{"formula": "amorphous phase of In-Ga-Zn-O with 1:4:1 cation stoichiometry", "case": "O atom (neighbours Ga at 1.89 Å (which has 4 O), Ga at 1.98 Å (4 O), Ga at 1.98 Å (4 O), In at 2.57 Å (5 O); 2.51 Å from the defect) at an O vacancy (charge +2; the missing O was bonded to 2 In and 1 Ga; nearest metals Ga at 2.2 Å, In at 2.5 Å, In at 2.6 Å, Ga at 3.1 Å and In at 3.4 Å), broadening of 1 eV, energy axis shifted so the ZnO peak matches experiment", "xc": "LAK with a full core hole on r2SCAN geometries", "remark": "such values missed their lab check; a learned potential made the glass", "O K-edge absorption onset at a cross section of 0.25 Mb [eV]": 532.88, "normalized first moment of the O K-edge XAS spectrum over 528–548 eV [eV]": 538.28, "oxygen K-edge absorption peak energy (1st of 2 peaks) [eV]": 535.2, "hν at the 2nd of 2 O K-edge absorption maxima [eV]": 538.1}
{"formula": "amorphous phase of In-Ga-Zn-O with 1:1:2 cation stoichiometry", "case": "O atom (neighbours Zn at 1.89 Å (which has 4 O), In at 2.12 Å (6 O), In at 2.13 Å (6 O)), pristine, quenched model 8, 1 eV broadening, energies calibrated against the measured ZnO peak", "xc": "r2SCAN with a full core hole", "remark": "such values missed their lab check; a learned potential made the glass", "O K-edge absorption onset at a cross section of 0.25 Mb [eV]": 531.05, "normalized first moment of the O K-edge XAS spectrum over 528–548 eV [eV]": 538.58, "oxygen K-edge absorption peak energy (1st of 3 peaks) [eV]": 532.5, "hν at the 2nd of 3 O K-edge absorption maxima [eV]": 537.1, "O K-edge photoabsorption peak location (no. 3 of 3) [eV]": 544.2}
{"formula": "a-GaZnO (Ga:Zn = 1:2)", "case": "O atom (neighbours Ga at 1.80 Å (which has 4 O), Ga at 1.84 Å (5 O), Zn at 2.01 Å (4 O)), pristine, quenched model 4, 1 eV broadening, energies calibrated against the measured ZnO peak", "xc": "LAK with a full core hole on r2SCAN geometries", "remark": "such values missed their lab check; a learned potential made the glass", "O K-edge absorption onset at a cross section of 0.25 Mb [eV]": 532.65, "normalized first moment of the O K-edge XAS spectrum over 528–548 eV [eV]": 539.03, "oxygen K-edge absorption peak energy (1st of 4 peaks) [eV]": 535.1, "hν at the 2nd of 4 O K-edge absorption maxima [eV]": 538.7, "O K-edge photoabsorption peak location (no. 3 of 4) [eV]": 542.1, "O K-edge XAS peak position (4th of 4 peaks) [eV]": 544.1}
{"formula": "a-InGaO (In:Ga = 2:1)", "case": "O atom (neighbours Ga at 2.13 Å (which has 6 O), In at 2.14 Å (6 O), In at 2.18 Å (7 O), In at 2.23 Å (6 O)), pristine, quenched model 2, 1 eV broadening, energies calibrated against the measured ZnO peak", "xc": "r2SCAN with a full core hole", "remark": "such values missed their lab check; a learned potential made the glass", "O K-edge absorption onset at a cross section of 0.25 Mb [eV]": 531.73, "normalized first moment of the O K-edge XAS spectrum over 528–548 eV [eV]": 538.37, "oxygen K-edge absorption peak energy (1st of 3 peaks) [eV]": 533.4, "hν at the 2nd of 3 O K-edge absorption maxima [eV]": 538.6, "O K-edge photoabsorption peak location (no. 3 of 3) [eV]": 540.1}
{"formula": "a-GaZnO (Ga:Zn = 1:5)", "case": "O atom (of a hydroxyl; neighbours Zn at 1.97 Å (which has 4 O), Zn at 1.98 Å (4 O), Zn at 2.46 Å (5 O); H at 0.971 Å; 0.97 Å from the defect) at interstitial H (charge +1; as a hydroxyl; nearest metals Zn at 2.3 Å, Zn at 2.3 Å, Zn at 2.5 Å, Zn at 2.6 Å and Zn at 2.6 Å), broadening of 1 eV, energy axis shifted so the ZnO peak matches experiment", "xc": "r2SCAN with a full core hole", "remark": "such values missed their lab check; a learned potential made the glass", "O K-edge absorption onset at a cross section of 0.25 Mb [eV]": 533.41, "normalized first moment of the O K-edge XAS spectrum over 528–548 eV [eV]": 539.38, "oxygen K-edge absorption peak energy (1st of 2 peaks) [eV]": 537.9, "hν at the 2nd of 2 O K-edge absorption maxima [eV]": 543.9}
{"formula": "amorphous phase of In-Ga-Zn-O with 4:1:1 cation stoichiometry", "case": "O atom (of a hydroxyl; neighbours Ga at 2.12 Å (which has 5 O), In at 2.19 Å (6 O), In at 2.29 Å (6 O); H at 0.986 Å; 0.99 Å from the defect) at interstitial H (charge +1; as a hydroxyl; nearest metals Ga at 2.7 Å, Ga at 2.7 Å, In at 2.8 Å, In at 2.8 Å and In at 3.0 Å), broadening of 1 eV, energy axis shifted so the ZnO peak matches experiment", "xc": "r2SCAN with half a core hole", "remark": "such values missed their lab check; a learned potential made the glass", "O K-edge absorption onset at a cross section of 0.25 Mb [eV]": 533.29, "normalized first moment of the O K-edge XAS spectrum over 528–548 eV [eV]": 540.24, "oxygen K-edge absorption peak energy (1st of 3 peaks) [eV]": 534.8, "hν at the 2nd of 3 O K-edge absorption maxima [eV]": 539.8, "O K-edge photoabsorption peak location (no. 3 of 3) [eV]": 541.8}
{"formula": "amorphous phase of In-Ga-Zn-O with 2:3:1 cation stoichiometry", "case": "O atom (neighbours Ga at 1.80 Å (which has 4 O), Ga at 1.85 Å (4 O), In at 2.28 Å (5 O); 3.38 Å from the defect) at an O vacancy (charge +2; the missing O was bonded to 1 In and 2 Ga; nearest metals Ga at 2.4 Å, In at 2.5 Å, Ga at 3.4 Å, In at 3.4 Å and Ga at 3.4 Å), broadening of 1 eV, energy axis shifted so the ZnO peak matches experiment", "xc": "r2SCAN with a full core hole", "remark": "such values missed their lab check; a learned potential made the glass; includes a lasting rearrangement of the glass", "O K-edge absorption onset at a cross section of 0.25 Mb [eV]": 532.06, "normalized first moment of the O K-edge XAS spectrum over 528–548 eV [eV]": 538.62, "oxygen K-edge absorption peak energy (1st of 3 peaks) [eV]": 533.7, "hν at the 2nd of 3 O K-edge absorption maxima [eV]": 538.6, "O K-edge photoabsorption peak location (no. 3 of 3) [eV]": 545.3}
{"formula": "a-InZnO (In:Zn = 1:5)", "case": "O atom (neighbours Zn at 1.94 Å (which has 4 O), Zn at 1.95 Å (4 O), In at 2.11 Å (5 O); 3.9 Å from the defect) at an O vacancy (charge 0; the missing O was bonded to 1 In and 3 Zn; nearest metals Zn at 1.6 Å, Zn at 2.1 Å, Zn at 2.3 Å, In at 2.6 Å and Zn at 3.3 Å), broadening of 1 eV, energy axis shifted so the ZnO peak matches experiment", "xc": "r2SCAN with half a core hole", "remark": "such values missed their lab check; a learned potential made the glass", "O K-edge absorption onset at a cross section of 0.25 Mb [eV]": 530.78, "normalized first moment of the O K-edge XAS spectrum over 528–548 eV [eV]": 538.55, "oxygen K-edge absorption peak energy (1st of 3 peaks) [eV]": 534.4, "hν at the 2nd of 3 O K-edge absorption maxima [eV]": 538.0, "O K-edge photoabsorption peak location (no. 3 of 3) [eV]": 543.0}
{"formula": "a-InGaO (In:Ga = 1:2)", "case": "O atom (neighbours Ga at 1.81 Å (which has 4 O), Ga at 1.87 Å (6 O), Ga at 1.93 Å (5 O)), pristine, quenched model 2, 1 eV broadening, energies calibrated against the measured ZnO peak", "xc": "r2SCAN with half a core hole", "remark": "such values missed their lab check; a learned potential made the glass", "O K-edge absorption onset at a cross section of 0.25 Mb [eV]": 533.27, "normalized first moment of the O K-edge XAS spectrum over 528–548 eV [eV]": 539.77, "oxygen K-edge absorption peak energy (1st of 4 peaks) [eV]": 536.2, "hν at the 2nd of 4 O K-edge absorption maxima [eV]": 538.9, "O K-edge photoabsorption peak location (no. 3 of 4) [eV]": 541.1, "O K-edge XAS peak position (4th of 4 peaks) [eV]": 543.3}
{"formula": "amorphous phase of In-Ga-Zn-O with 3:2:1 cation stoichiometry", "case": "O atom (neighbours Ga at 1.85 Å (which has 4 O), Zn at 1.92 Å (5 O), In at 2.39 Å (5 O), In at 2.43 Å (6 O)), pristine, quenched model 8, 1 eV broadening, energies calibrated against the measured ZnO peak", "xc": "LAK with a full core hole on r2SCAN geometries", "remark": "such values missed their lab check; a learned potential made the glass", "O K-edge absorption onset at a cross section of 0.25 Mb [eV]": 531.77, "normalized first moment of the O K-edge XAS spectrum over 528–548 eV [eV]": 538.53, "oxygen K-edge absorption peak energy (1st of 3 peaks) [eV]": 533.5, "hν at the 2nd of 3 O K-edge absorption maxima [eV]": 535.9, "O K-edge photoabsorption peak location (no. 3 of 3) [eV]": 538.1}
{"formula": "amorphous InGaZnO4 of low density (4.75 g/cm³)", "case": "O atom (neighbours Zn at 1.94 Å (which has 4 O), Zn at 1.94 Å (4 O), Zn at 1.98 Å (4 O), Zn at 2.05 Å (4 O)), defect-free, quenched sample 4, 1 eV broadening, energy scale calibrated to ZnO's measured peak", "xc": "r2SCAN with half a core hole", "remark": "such values missed their lab check; a learned potential made the glass", "O K-edge absorption onset at a cross section of 0.25 Mb [eV]": 531.84, "normalized first moment of the O K-edge XAS spectrum over 528–548 eV [eV]": 539.15, "oxygen K-edge absorption peak energy (1st of 3 peaks) [eV]": 534.2, "hν at the 2nd of 3 O K-edge absorption maxima [eV]": 538.6, "O K-edge photoabsorption peak location (no. 3 of 3) [eV]": 545.0}
{"formula": "a-InGaO (In:Ga = 3:1)", "case": "O atom (neighbours In at 2.19 Å (which has 6 O), In at 2.23 Å (6 O), In at 2.29 Å (6 O), In at 2.36 Å (6 O)), pristine, quenched model 6, 1 eV broadening, energies calibrated against the measured ZnO peak", "xc": "r2SCAN with a full core hole", "remark": "such values missed their lab check; a learned potential made the glass", "O K-edge absorption onset at a cross section of 0.25 Mb [eV]": 531.11, "normalized first moment of the O K-edge XAS spectrum over 528–548 eV [eV]": 538.05, "oxygen K-edge absorption peak energy (1st of 4 peaks) [eV]": 532.5, "hν at the 2nd of 4 O K-edge absorption maxima [eV]": 538.7, "O K-edge photoabsorption peak location (no. 3 of 4) [eV]": 542.4, "O K-edge XAS peak position (4th of 4 peaks) [eV]": 545.1}
{"formula": "amorphous In-Zn oxide (In:Zn = 2:1)", "case": "O atom (neighbours Zn at 2.00 Å (which has 4 O), In at 2.19 Å (6 O), In at 2.27 Å (6 O), In at 2.28 Å (6 O)), defect-free, quenched sample 6, 1 eV broadening, energy scale calibrated to ZnO's measured peak", "xc": "r2SCAN with a full core hole", "remark": "such values missed their lab check; a learned potential made the glass", "O K-edge absorption onset at a cross section of 0.25 Mb [eV]": 531.58, "normalized first moment of the O K-edge XAS spectrum over 528–548 eV [eV]": 538.14, "oxygen K-edge absorption peak energy (1st of 2 peaks) [eV]": 533.6, "hν at the 2nd of 2 O K-edge absorption maxima [eV]": 537.2}
{"formula": "a-InZnO (In:Zn = 1:2)", "case": "O atom (of a hydroxyl; neighbours In at 2.15 Å (which has 6 O), In at 2.16 Å (5 O); H at 1.005 Å; 1.01 Å from the defect) at interstitial H (charge +1; as a hydroxyl; nearest metals Zn at 2.2 Å, In at 2.5 Å, In at 2.7 Å, Zn at 2.8 Å and Zn at 2.9 Å), broadening of 1 eV, energy axis shifted so the ZnO peak matches experiment", "xc": "LAK with a full core hole on r2SCAN geometries", "remark": "such values missed their lab check; a learned potential made the glass", "O K-edge absorption onset at a cross section of 0.25 Mb [eV]": 532.93, "normalized first moment of the O K-edge XAS spectrum over 528–548 eV [eV]": 539.44, "oxygen K-edge absorption peak energy (1st of 2 peaks) [eV]": 536.0, "hν at the 2nd of 2 O K-edge absorption maxima [eV]": 539.2}
{"formula": "amorphous phase of In-Ga-Zn-O with 2:1:3 cation stoichiometry", "case": "O atom (neighbours Zn at 1.94 Å (which has 4 O), Zn at 1.94 Å (5 O), Zn at 2.10 Å (4 O), In at 2.19 Å (6 O)), pristine, quenched model 6, 1 eV broadening, energies calibrated against the measured ZnO peak", "xc": "r2SCAN with a full core hole", "remark": "such values missed their lab check; a learned potential made the glass", "O K-edge absorption onset at a cross section of 0.25 Mb [eV]": 531.81, "normalized first moment of the O K-edge XAS spectrum over 528–548 eV [eV]": 538.80, "oxygen K-edge absorption peak energy (1st of 2 peaks) [eV]": 533.7, "hν at the 2nd of 2 O K-edge absorption maxima [eV]": 536.9}
{"formula": "amorphous Ga-Zn oxide (Ga:Zn = 1:1)", "case": "O atom (neighbours Ga at 1.87 Å (which has 5 O), Zn at 1.93 Å (4 O), Zn at 2.00 Å (3 O); 3.2 Å from the defect) at an O vacancy (charge 0; the missing O was bonded to 1 Ga and 3 Zn; nearest metals Zn at 1.6 Å, Zn at 1.6 Å, Zn at 1.9 Å, Ga at 2.2 Å and Ga at 3.2 Å), 1 eV broadening, energy scale calibrated to ZnO's measured peak", "xc": "r2SCAN with half a core hole", "remark": "such values missed their lab check; a learned potential made the glass", "O K-edge absorption onset at a cross section of 0.25 Mb [eV]": 531.70, "normalized first moment of the O K-edge XAS spectrum over 528–548 eV [eV]": 538.80, "oxygen K-edge absorption peak energy (1st of 2 peaks) [eV]": 535.5, "hν at the 2nd of 2 O K-edge absorption maxima [eV]": 546.7}
{"formula": "a-InGaO (In:Ga = 1:5)", "case": "O atom (neighbours Ga at 1.80 Å (which has 4 O), Ga at 1.91 Å (6 O), Ga at 1.94 Å (6 O)), pristine, quenched model 2, 1 eV broadening, energies calibrated against the measured ZnO peak", "xc": "LAK with a full core hole on r2SCAN geometries", "remark": "such values missed their lab check; a learned potential made the glass", "O K-edge absorption onset at a cross section of 0.25 Mb [eV]": 532.73, "normalized first moment of the O K-edge XAS spectrum over 528–548 eV [eV]": 539.09, "oxygen K-edge absorption peak energy (1st of 2 peaks) [eV]": 534.6, "hν at the 2nd of 2 O K-edge absorption maxima [eV]": 540.2}
{"formula": "a-GaZnO (Ga:Zn = 2:1)", "case": "O atom (neighbours Ga at 1.83 Å (which has 4 O), Ga at 1.89 Å (4 O), Zn at 2.02 Å (4 O)), pristine, quenched model 1, 1 eV broadening, energies calibrated against the measured ZnO peak", "xc": "LAK with a full core hole on r2SCAN geometries", "remark": "such values missed their lab check; a learned potential made the glass", "O K-edge absorption onset at a cross section of 0.25 Mb [eV]": 532.40, "normalized first moment of the O K-edge XAS spectrum over 528–548 eV [eV]": 538.69, "oxygen K-edge absorption peak energy (1st of 3 peaks) [eV]": 533.9, "hν at the 2nd of 3 O K-edge absorption maxima [eV]": 542.7, "O K-edge photoabsorption peak location (no. 3 of 3) [eV]": 546.7}
{"formula": "amorphous In-Ga-Zn oxide (In:Ga:Zn = 3:1:1)", "case": "O atom (neighbours Zn at 1.93 Å (which has 4 O), In at 2.08 Å (5 O), In at 2.09 Å (5 O)), defect-free, quenched sample 8, 1 eV broadening, energy scale calibrated to ZnO's measured peak", "xc": "r2SCAN with a full core hole", "remark": "such values missed their lab check; a learned potential made the glass", "O K-edge absorption onset at a cross section of 0.25 Mb [eV]": 531.35, "normalized first moment of the O K-edge XAS spectrum over 528–548 eV [eV]": 538.56, "oxygen K-edge absorption peak energy (1st of 4 peaks) [eV]": 533.3, "hν at the 2nd of 4 O K-edge absorption maxima [eV]": 536.8, "O K-edge photoabsorption peak location (no. 3 of 4) [eV]": 540.3, "O K-edge XAS peak position (4th of 4 peaks) [eV]": 545.4}
{"formula": "amorphous phase of In-Ga-Zn-O with 2:2:1 cation stoichiometry", "case": "O atom (of a hydroxyl; neighbours Ga at 2.08 Å (which has 5 O), In at 2.23 Å (6 O), In at 2.33 Å (5 O); H at 0.973 Å; 0.97 Å from the defect) at interstitial H (charge +1; as a hydroxyl; nearest metals Ga at 2.5 Å, In at 2.7 Å, Ga at 2.8 Å, Zn at 2.8 Å and In at 2.9 Å), broadening of 1 eV, energy axis shifted so the ZnO peak matches experiment", "xc": "r2SCAN with a full core hole", "remark": "such values missed their lab check; a learned potential made the glass", "O K-edge absorption onset at a cross section of 0.25 Mb [eV]": 533.91, "normalized first moment of the O K-edge XAS spectrum over 528–548 eV [eV]": 539.20, "oxygen K-edge absorption peak energy (1st of 3 peaks) [eV]": 536.3, "hν at the 2nd of 3 O K-edge absorption maxima [eV]": 538.8, "O K-edge photoabsorption peak location (no. 3 of 3) [eV]": 540.5}
{"formula": "a-InGaO (In:Ga = 1:1)", "case": "O atom (neighbours In at 2.06 Å (which has 5 O), In at 2.11 Å (5 O), In at 2.14 Å (6 O)), pristine, quenched model 8, 1 eV broadening, energies calibrated against the measured ZnO peak", "xc": "LAK with a full core hole on r2SCAN geometries", "remark": "such values missed their lab check; a learned potential made the glass", "O K-edge absorption onset at a cross section of 0.25 Mb [eV]": 531.22, "normalized first moment of the O K-edge XAS spectrum over 528–548 eV [eV]": 538.18, "oxygen K-edge absorption peak energy (1st of 3 peaks) [eV]": 532.8, "hν at the 2nd of 3 O K-edge absorption maxima [eV]": 536.0, "O K-edge photoabsorption peak location (no. 3 of 3) [eV]": 538.1}
{"formula": "amorphous-phase Ga2O3", "case": "O atom (neighbours Ga at 1.83 Å (which has 4 O), Ga at 1.88 Å (5 O), Ga at 2.03 Å (5 O)), pristine, quenched model 5, 1 eV broadening, energies calibrated against the measured ZnO peak", "xc": "r2SCAN with a full core hole", "remark": "such values missed their lab check; a learned potential made the glass", "O K-edge absorption onset at a cross section of 0.25 Mb [eV]": 532.96, "normalized first moment of the O K-edge XAS spectrum over 528–548 eV [eV]": 538.89, "oxygen K-edge absorption peak energy (1st of 3 peaks) [eV]": 534.6, "hν at the 2nd of 3 O K-edge absorption maxima [eV]": 539.8, "O K-edge photoabsorption peak location (no. 3 of 3) [eV]": 543.9}
{"formula": "a-InZnO (In:Zn = 5:1)", "case": "O atom (neighbours Zn at 1.93 Å (which has 4 O), In at 2.05 Å (5 O), In at 2.13 Å (6 O)), pristine, quenched model 5, 1 eV broadening, energies calibrated against the measured ZnO peak", "xc": "r2SCAN with a full core hole", "remark": "such values missed their lab check; a learned potential made the glass", "O K-edge absorption onset at a cross section of 0.25 Mb [eV]": 531.36, "normalized first moment of the O K-edge XAS spectrum over 528–548 eV [eV]": 538.02, "oxygen K-edge absorption peak energy (1st of 4 peaks) [eV]": 534.5, "hν at the 2nd of 4 O K-edge absorption maxima [eV]": 536.2, "O K-edge photoabsorption peak location (no. 3 of 4) [eV]": 537.6, "O K-edge XAS peak position (4th of 4 peaks) [eV]": 540.4}
{"formula": "a-GaZnO (Ga:Zn = 5:1)", "case": "O atom (neighbours Ga at 1.84 Å (which has 4 O), Ga at 1.87 Å (4 O), Ga at 1.93 Å (5 O)), pristine, quenched model 2, 1 eV broadening, energies calibrated against the measured ZnO peak", "xc": "LAK with a full core hole on r2SCAN geometries", "remark": "such values missed their lab check; a learned potential made the glass", "O K-edge absorption onset at a cross section of 0.25 Mb [eV]": 532.73, "normalized first moment of the O K-edge XAS spectrum over 528–548 eV [eV]": 539.07, "oxygen K-edge absorption peak energy (1st of 3 peaks) [eV]": 535.2, "hν at the 2nd of 3 O K-edge absorption maxima [eV]": 540.8, "O K-edge photoabsorption peak location (no. 3 of 3) [eV]": 544.3}